spinel Cr2ZnO4 was studied in r2SCAN, where its ΔH_f equals -2.28 eV per atom. In experiments on it, the formation enthalpy is -1548.1 kJ/mol, or -2.2921 eV/atom (298 K).